At the DFT-r2SCAN level, interstitial H in alpha-NiS in P63/mmc shows a binding energy of an extra hydrogen atom to the host lattice of -1.45 eV, a change in cell volume induced by one extra hydrogen atom of 5.6 Å3 and a ΔM_tot of the cell on adding one H atom of 1 Bohr magnetons.